Simulation summary

Si3P4 (I-43d), neutral v_{Si}, 28-atom cell by PBE (remark: doubtful: the average over energy may be far from the value at the Fermi level itself, and can even change the other way) → density of states within about 0.4 eV of the Fermi energy 0.306 states/eV per atom
MoWTi2Si4 (Pmm2), Sb_{Si} (next to 2 Mo, 6 Si, 3 Ti and 1 W), 25% Sb by PBEsol → density of states within about 0.4 eV of the Fermi energy 0.602 states/eV per atom
Pt4GeSi3 (Pm) by PBE → density of states within about 0.4 eV of the Fermi energy 0.256 states/eV per atom
ZrTiCoSi2 (I-4m2), Ta substituting for Ti, 11.1% Ta by r²SCAN+rVV10 → density of states within about 0.4 eV of the Fermi energy 0.574 states/eV per atom, spin polarization near the Fermi level 32.67 %, net magnetic moment of the simulation cell (spin only) 15.37 μB, largest on-site spin moment 1.296 μB
MgMo4Al (C2/m) by PBEsol → density of states within about 0.4 eV of the Fermi energy 0.780 states/eV per atom
TiHfN2 (C2), neutral v_{Hf} (site 3 of 3), 36-atom cell by PBEsol → density of states within about 0.4 eV of the Fermi energy 0.339 states/eV per atom
In2CdPdLi4 (R3m) by LAK → density of states within about 0.4 eV of the Fermi energy 0.318 states/eV per atom
YP (I4/mmm) by LDA → density of states within about 0.4 eV of the Fermi energy 0.134 states/eV per atom
TiZrSi2 (P21/m), under +1% of biaxial strain in the (100) plane (on the ordered crystal's own axes) by PW91 → density of states within about 0.4 eV of the Fermi energy 0.404 states/eV per atom
TiVCo2Si2 (Pmn21) by PW91 → density of states within about 0.4 eV of the Fermi energy 0.808 states/eV per atom
Ga4TiHf (I-4m2), Si_{Ga} (next to 6 Ga, 2 Hf and 4 Ti), 1 in 16 by PBEsol → density of states within about 0.4 eV of the Fermi energy 0.389 states/eV per atom
ZrN (P63/mmc) by LDA → density of states within about 0.4 eV of the Fermi energy 0.281 states/eV per atom
CoAl (P-3m1), Sn substituting for Al (next to 9 Al and 3 Co), 16.7% Sn by PBEsol → density of states within about 0.4 eV of the Fermi energy 0.897 states/eV per atom, spin polarization near the Fermi level -52.98 %, net magnetic moment of the simulation cell (spin only) 8.822 μB, largest on-site spin moment 1.838 μB
Si2GeSn (P3m1), Ga substituting for Si (next to 3 Si and 1 Sn), 12.5% Ga by PBEsol → density of states within about 0.4 eV of the Fermi energy 0.141 states/eV per atom
Mo2Nb2Ge3Si5 (Amm2), neutral v_{Ge} (site 3 of 3), 36-atom cell by LDA → density of states within about 0.4 eV of the Fermi energy 0.399 states/eV per atom
VNb3Ta2N6 (P3) by PBEsol → density of states within about 0.4 eV of the Fermi energy 0.213 states/eV per atom, excess enthalpy over a mechanical mixture of P-6 Ta5VN6 and P-6 Nb5VN6 4.927 meV/atom
Zr3WS2Se6 (P3m1), neutral v_{Se} (site 6 of 6), 36-atom cell by LDA → density of states within about 0.4 eV of the Fermi energy 0.399 states/eV per atom
CoFe3 (P4/mmm), Mn_{Co}, 25% Mn by WC → density of states within about 0.4 eV of the Fermi energy 0.841 states/eV per atom, spin polarization near the Fermi level 21.13 %, net magnetic moment of the simulation cell (spin only) 34.69 μB, largest on-site spin moment 2.441 μB
TaCrSe4 (P-6m2) by rev-vdW-DF2 (remark: doubtful) → density of states within about 0.4 eV of the Fermi energy 0.481 states/eV per atom
TaZrBa2O6 (Fm-3m) by PBEsol → density of states within about 0.4 eV of the Fermi energy 0.189 states/eV per atom, excess enthalpy over a mechanical mixture of Pm-3m BaZrO3 and Pm-3m BaTaO3 -10.38 meV/atom, VRH shear modulus G 93.21 GPa, VRH-averaged elastic modulus E 237.9 GPa, ω_max(Γ) of the simulation cell 758.9 cm⁻¹, ν_H 0.276
NbMoS4 (P-6m2), As substituting for S (next to 3 Nb), 1 in 16 by LDA → density of states within about 0.4 eV of the Fermi energy 0.408 states/eV per atom
C40 NbSi2, As_{Si}, 5.56% As by r²SCAN → density of states within about 0.4 eV of the Fermi energy 0.301 states/eV per atom
FeLiAs (P4/nmm), neutral v_{Fe}, 24-atom cell by WC → density of states within about 0.4 eV of the Fermi energy 0.612 states/eV per atom, spin polarization near the Fermi level -21.35 %, net magnetic moment of the simulation cell (spin only) 2.852 μB, largest on-site spin moment 1.228 μB
TaW6Mo (R-3m) by PBEsol → density of states within about 0.4 eV of the Fermi energy 0.399 states/eV per atom